{"compound": "TiHf3S4Se4", "space_group": "Cm", "system": "2D sheet, 1 layer", "method": "rev-vdW-DF2", "calculated bandgap energy [eV]": 0.3}